First-principles data

O interstitial in amorphous In₂O₃, charge 0, as a peroxide ion, with O bonded to In at 2.13 Å, In at 2.32 Å, and O bonded to In at 2.18 Å, In at 2.20 Å, In at 2.47 Å
functional: r2SCAN
remark: a learned potential made the glass; the holes would rather be in the valence band
O–O bond length: 1.503 angstrom
highest local vibrational mode frequency of the defect (harmonic, frozen host): 864 cm^-1
mean atoms-in-molecules (AIM) charge of that oxygen: -0.72 e

interstitially incorporated O₂ molecule in underdense amorphous InGaZnO₄ (density 5.53 g cm⁻³), total charge 0, triplet O₂ configuration, both O atoms without bonds to metal atoms
functional: r2SCAN
remark: a learned potential made the glass
O–O bond length: 1.212 angstrom
highest local vibrational mode frequency of the defect (harmonic, frozen host): 1529 cm^-1
mean atoms-in-molecules (AIM) charge of that oxygen: -0.05 e

interstitial O₂ in a-InGaZnO with In:Ga:Zn = 4:1:1, charge -2, as a peroxide ion, with O bonded to Zn at 2.03 Å, Zn at 2.13 Å, and O bonded to Ga at 1.96 Å, Ga at 2.04 Å, In at 2.38 Å
functional: r2SCAN
remark: a learned potential made the glass
O–O bond length: 1.469 angstrom
highest local vibrational mode frequency of the defect (harmonic, frozen host): 884 cm^-1
mean atoms-in-molecules (AIM) charge of that oxygen: -0.71 e

interstitial O₂ in a-InGaZnO with In:Ga:Zn = 3:1:2, charge 0, as a triplet O2 molecule, with O bonded to Zn at 2.48 Å, and O bonded to In at 2.46 Å
functional: r2SCAN
remark: a learned potential made the glass
O–O bond length: 1.234 angstrom
highest local vibrational mode frequency of the defect (harmonic, frozen host): 1354 cm^-1
mean atoms-in-molecules (AIM) charge of that oxygen: -0.14 e

interstitial O in non-crystalline In-Ga oxide of metal ratio In:Ga = 1:1, charge 0, as a peroxide ion, with O bonded to Ga at 1.89 Å, In at 2.21 Å, and O bonded to In at 2.15 Å, Ga at 2.27 Å, In at 2.37 Å
functional: r2SCAN
remark: a learned potential made the glass
O–O bond length: 1.502 angstrom
highest local vibrational mode frequency of the defect (harmonic, frozen host): 834 cm^-1
mean atoms-in-molecules (AIM) charge of that oxygen: -0.71 e

interstitial O in amorphous In-Ga-Zn oxide (In:Ga:Zn = 2:3:1), charge 0, as a peroxide ion, with O bonded to In at 2.11 Å, In at 2.17 Å, and O bonded to In at 2.12 Å, In at 2.12 Å
functional: r2SCAN
remark: a learned potential made the glass
O–O bond length: 1.461 angstrom
highest local vibrational mode frequency of the defect (harmonic, frozen host): 922 cm^-1
mean atoms-in-molecules (AIM) charge of that oxygen: -0.69 e

interstitial O₂ in a-InGaZnO with In:Ga:Zn = 2:1:2, charge -1, as a superoxide ion, with O bonded to Zn at 2.17 Å, Zn at 2.44 Å, and O bonded to In at 2.23 Å, In at 2.52 Å
functional: r2SCAN
remark: a learned potential made the glass
O–O bond length: 1.331 angstrom
highest local vibrational mode frequency of the defect (harmonic, frozen host): 1137 cm^-1
mean atoms-in-molecules (AIM) charge of that oxygen: -0.42 e

molecular O₂ interstitial defect in amorphous GaZnO (Ga/Zn = 1/1), charge 0, as a triplet O2 molecule, with O bonded to Zn at 2.46 Å, and O bonded to no metal
functional: r2SCAN
remark: a learned potential made the glass
O–O bond length: 1.207 angstrom
highest local vibrational mode frequency of the defect (harmonic, frozen host): 1567 cm^-1
mean atoms-in-molecules (AIM) charge of that oxygen: -0.04 e

interstitial O in non-crystalline In-Ga oxide of metal ratio In:Ga = 1:2, charge 0, as a peroxide ion, with O bonded to Ga at 1.90 Å, Ga at 2.05 Å, and O bonded to Ga at 1.97 Å, Ga at 2.01 Å
functional: r2SCAN
remark: a learned potential made the glass
O–O bond length: 1.469 angstrom
highest local vibrational mode frequency of the defect (harmonic, frozen host): 888 cm^-1
mean atoms-in-molecules (AIM) charge of that oxygen: -0.70 e

O interstitial in amorphous Ga₂O₃, charge 0, as a peroxide ion, with O bonded to Ga at 1.93 Å, Ga at 2.05 Å, and O bonded to Ga at 1.85 Å, Ga at 2.02 Å
functional: r2SCAN
remark: a learned potential made the glass
O–O bond length: 1.457 angstrom
highest local vibrational mode frequency of the defect (harmonic, frozen host): 924 cm^-1
mean atoms-in-molecules (AIM) charge of that oxygen: -0.72 e

molecular O₂ interstitial defect in amorphous InGaO (In/Ga = 3/1), charge -1, as a superoxide ion, with O bonded to In at 2.28 Å, and O bonded to Ga at 2.20 Å, In at 2.28 Å
functional: r2SCAN
remark: a learned potential made the glass
O–O bond length: 1.324 angstrom
highest local vibrational mode frequency of the defect (harmonic, frozen host): 1169 cm^-1
mean atoms-in-molecules (AIM) charge of that oxygen: -0.41 e

interstitial O in amorphous Ga-Zn oxide (Ga:Zn = 2:1), charge 0, as a peroxide ion, with O bonded to Ga at 1.89 Å, Ga at 2.00 Å, Zn at 2.45 Å, and O bonded to Zn at 1.97 Å, Ga at 2.07 Å
functional: r2SCAN
remark: a learned potential made the glass
O–O bond length: 1.492 angstrom
highest local vibrational mode frequency of the defect (harmonic, frozen host): 861 cm^-1
mean atoms-in-molecules (AIM) charge of that oxygen: -0.71 e

an interstitial O2 molecule in amorphous In-Ga-Zn oxide (In:Ga:Zn = 5:1:6), charge -2, as a peroxide ion, with O bonded to Zn at 2.07 Å, Zn at 2.10 Å, Zn at 2.29 Å, and O bonded to Zn at 2.03 Å, Zn at 2.21 Å
functional: r2SCAN
remark: a learned potential made the glass; in a larger cell the conduction band may take its electrons
O–O bond length: 1.501 angstrom
highest local vibrational mode frequency of the defect (harmonic, frozen host): 856 cm^-1
mean atoms-in-molecules (AIM) charge of that oxygen: -0.73 e

interstitial O₂ in a-InGaZnO with In:Ga:Zn = 4:2:3, charge -2, as a peroxide ion, with O bonded to Ga at 1.98 Å, Zn at 2.01 Å, and O bonded to In at 2.24 Å, In at 2.29 Å, Zn at 2.31 Å
functional: r2SCAN
remark: a learned potential made the glass
O–O bond length: 1.471 angstrom
highest local vibrational mode frequency of the defect (harmonic, frozen host): 875 cm^-1
mean atoms-in-molecules (AIM) charge of that oxygen: -0.72 e

peroxo species hosting self-trapped holes (charge state +2) in amorphous In-Ga-Zn-O (cation composition 2:1:3), charge +2, as a peroxide ion, with O bonded to Zn at 2.00 Å, Zn at 2.07 Å, Zn at 2.09 Å, and O bonded to Zn at 2.13 Å, In at 2.27 Å
functional: r2SCAN
remark: a learned potential made the glass; the holes would rather be in the valence band
O–O bond length: 1.513 angstrom
highest local vibrational mode frequency of the defect (harmonic, frozen host): 766 cm^-1
mean atoms-in-molecules (AIM) charge of that oxygen: -0.70 e

an interstitial O2 molecule in amorphous In-Ga-Zn oxide (In:Ga:Zn = 3:2:1), charge -2, as a peroxide ion, with O bonded to Ga at 1.88 Å, In at 2.37 Å, and O bonded to Zn at 2.02 Å, In at 2.23 Å
functional: r2SCAN
remark: a learned potential made the glass
O–O bond length: 1.471 angstrom
highest local vibrational mode frequency of the defect (harmonic, frozen host): 894 cm^-1
mean atoms-in-molecules (AIM) charge of that oxygen: -0.71 e